Simulation summary

revTPSS predicts that rock salt indium(III) phosphide (-1.5% [111] uniaxial strain) has an average DOS within approximately ±0.2 eV of the Fermi level of 0.520 states/eV per atom, a ⟨v_F⟩ of 7.148 10⁵ m/s, a ΔE vs. the undeformed cell of 1.360 meV per atom and a longitudinal stress in uniaxial tension (+) or compression (−) of -1.188 GPa.
LDA (VWN) predicts that Pt3IrSi2 (P-4m2) has an average DOS within approximately ±0.2 eV of the Fermi level of 0.149 states/eV per atom.